With r2SCAN+rVV10, we obtain for C12H10Br3N2Sb (space group P-1) a principal component of the electric field gradient at the antimony site of 13.2 ×10²¹ V/m², an EFG asymmetry parameter η at the Sb site of 0.99, a Sb quadrupolar coupling constant CQ (absolute value) of 174 MHz and a highest nuclear quadrupole resonance frequency of antimony of 46.0 MHz.

With r2SCAN, we obtain for BaNi2P4 (space group I4/mmm) a perceptual lightness L* of 70, a CIELAB a* of 0.00, a b* coordinate in CIELAB colour space of 3 and a C*ab of 3.

With r2SCAN, we obtain for La2Ni4GeAs3 (space group P-4m2) a plasma energy of 3.67 eV, a root-mean-square Fermi velocity of 4.04 ×10⁵ m/s, a ρλ of 15.7 ×10⁻¹⁶ Ω m², a minimum plasma frequency of 2.72 eV, a largest principal plasma frequency of 4.06 eV and a figure of merit ρλ along the optimal transport axis of 12.9 ×10⁻¹⁶ Ω m².

With r2SCAN, we obtain for Ti5FeRu4 (space group P4/mmm) a modulus of rigidity of 111 GPa, a Young's modulus (Y) of 283 GPa, a Poisson's ratio (μ) of 0.28, a density of 8.20 g/cm^3, a bulk modulus (K) of 212 GPa and a universal anisotropy index (5G_V/GR + KV/KR − 6) of 0.43.

With r2SCAN, we obtain for Rb3CoRh2S6 (space group C2/m) a conduction-band effective mass of 0.57 m₀.

With r2SCAN, we obtain for VNiRuPt (space group Pmmm) a dNN(Ni–Pt) of 2.58 Å and a dNN(V–Ru) of 2.58 Å.

Calculations on LiLaOS (space group P4/nmm) with r2SCAN yield a mean Bader charge on lithium atoms of 0.87 e, a mean Bader charge on lanthanum atoms of 2.07 e, a mean Bader charge on oxygen atoms of -1.34 e and a mean Bader charge on sulfur atoms of -1.60 e.

With HSE06, we obtain for CsMgSb (space group P4/nmm) a calculated minimum direct band gap of 1.43 eV, a bandgap calculated with spin–orbit coupling (SOC) of 1.11 eV and a calculated direct gap Eg,dir with spin-orbit coupling included of 1.21 eV.

Calculations on Tm2Mo2C3 (space group C2/m) with r2SCAN yield a ρλ along the worst axis of 47.4 ×10⁻¹⁶ Ω m².

With r2SCAN, we obtain for YScPd6 (space group P4/mmm) a per-atom electron population of the occupied Y(4d) states of 2.0, a centre of gravity of the occupied Y 4d states with respect to the Fermi energy of -2.77 eV, a per-atom electron population of the occupied Sc(3d) states of 1.7, a centre of gravity of the occupied Sc 3d states with respect to the Fermi energy of -2.58 eV, a per-atom electron population of the occupied Pd(4d) states of 9.4 and a centre of gravity of the occupied Pd 4d states with respect to the Fermi energy of -2.62 eV.

Calculations on LiAgCl2 (space group P-4m2) with r2SCAN yield a ΔE(VB1–VB2) of 0.00 eV.

Calculations on YbIn2O(BO3)2 (space group C2) with r2SCAN yield a size of the spin moment per ytterbium atom with spin-orbit interaction included of 0.29 μB and a total ms (with SOC) of 0.28 μB per formula unit.

With r2SCAN, we obtain for Zr3Ti3SiAs2 (space group P-62m) a mean ε2 over 800–2500 nm (interband only, no Drude term) of 36.

With r2SCAN, we obtain for BaMg2Zn3 (space group Cmcm) (remark: elastically unstable) a second-order elastic constant C11 of 58.8 GPa, a second-order elastic constant C12 of 38.4 GPa, a second-order elastic constant C13 of 20.5 GPa, a second-order elastic constant C22 of 42.5 GPa, a second-order elastic constant C23 of 31.0 GPa and a second-order elastic constant C33 of 56.4 GPa.

With r2SCAN, we obtain for CaIrIn3Ga (space group Pmma) a Ca 3d contribution to N(EF) in states per eV per Ca atom of 0.17, an Ir 5d contribution to N(EF) in states per eV per Ir atom of 0.18, an In 5s contribution to N(EF) in states per eV per In atom of 0.027, an In 5p contribution to N(EF) in states per eV per In atom of 0.15, a Ga 4s contribution to N(EF) in states per eV per Ga atom of 0.022 and a Ga 4p contribution to N(EF) in states per eV per Ga atom of 0.20.

Calculations on PdPt4Te8 (space group R-3m) with r2SCAN+rVV10 yield an intensity reflection coefficient at 450 nm of 50 %, an intensity reflection coefficient at 550 nm of 53 %, an intensity reflection coefficient at 633 nm of 57 % and an intensity reflection coefficient at 650 nm of 57 %.

With r2SCAN+rVV10, we obtain for C2H4NaO6P (space group P2/c) a m*_DOS,h of 13 m₀, an effective DOS Nv (T = 300 K) of 1.2e+21 per cm³ and a ΔE(VB1–VB2) of 0.00 eV.

Calculations on Rb3CuHg2Cl9 (space group C2/m) with r2SCAN+U+rVV10 yield a formation energy of -1.37 eV/atom.

Calculations on Sc5MgAu4 (space group P4/mmm) with r2SCAN yield a cell volume per atom of 20.1 Å³/atom.

Calculations on ErCu(TeO3)2Br (space group P21/c) with HSE06 (remark: 4f levels left out) yield a calculated E_gap of 3.47 eV.

Calculations on C10H16Br6In2P2 (space group Pm) with r2SCAN+SOC yield a hole-band spin splitting of 17 meV, a VB spin-splitting coefficient α of 0.12 eV Å and a magnitude of the conduction-band spin splitting of 3 meV.

With r2SCAN, we obtain for Mg2Ir3PdSi4 (space group P-4m2) a per-atom electron population of the occupied Pd(4d) states of 9.2, a centre of gravity of the occupied Pd 4d states with respect to the Fermi energy of -4.78 eV, a per-atom electron population of the occupied Ir(5d) states of 8.2, a centre of gravity of the occupied Ir 5d states with respect to the Fermi energy of -3.85 eV, a per-atom electron population of the occupied Si(3p) states of 2.9 and a centre of gravity of the occupied Si 3p states with respect to the Fermi energy of -4.79 eV.

Calculations on PaTaVO6 (space group P-31c) with r2SCAN+U yield a net spin moment of 0.00 μB per atom.

Calculations on Ba8NiCu2 (space group C2/m) with r2SCAN+rVV10 yield a formation energy of 0.06 eV/atom.